Calculated properties

compound, system, theory, remark, asymptotic reaction energy (separated reactants to separated products) [eV]
germanium dangling bond back-bonded to three germanium atoms near the interface of SiO2 with Ge(001), "0.7 Å into the Ge from interface 1, total charge 0, reaction: Ge• + HF → Ge-F + H", r²SCAN, one path at one site in one model; an end point may not be fully relaxed; not checked against measurements, 1.31
"unsaturated Si bond on an Si atom bonded to one Ge, one O and one Si near the interface of HfO2/SiO2 on Si0.5Ge0.5(001) with the in-plane lattice constant of Si", "0.7 Å into the Si0.5Ge0.5 from interface 1, the upper (001) face of Si0.5Ge0.5 against SiO2, total charge 0, reaction: Si• + HF → Si-F + H", HSE, one path at one site in one model; an end point may not be fully relaxed; not checked against measurements, -0.03
Si(001) surface covered with SiO2, "Si dangling bond (backed by three Si, a centre of the Pb family) near the interface, 0.9 Å into the Si from interface 1, total charge 0, reaction: Si• + H2 → Si-H + H", LC-ωPBE, one path at one site in one model; the same calculation in HSE06 missed its lab check, 0.94
a Si dangling bond (backed by two Ge and one O) near the interface of HfO2/SiO2 on Si0.75Ge0.25(001) strained to Si, "0.4 Å into the Si0.75Ge0.25 from interface 4, the lower (001) face of Si0.75Ge0.25 against SiO2, total charge 0, reaction: Si• + HCl → Si-Cl + H", r²SCAN+rVV10, one path at one site in one model; not checked against measurements, -0.10